According to r²SCAN+U+rVV10, NiICl4 (C2/c, no. 15) has a formation energy of -0.5 eV/atom.